| crystal | symmetry | case | theory | remark | site energy relative to the r2SCAN minimum, F surrounded by 1 Si and 1 Ir with displaced host Si, ZPE-uncorrected [eV] |
|---|---|---|---|---|---|
| IrSi | Pnma | fluorine interstitial (F_i), alternative low-energy site, F coordinated by 1 Si, 1.07 Å from the nearest ideal Si position | PBEsol on rescaled r2SCAN geometries | not checked against measurements | 0.24 |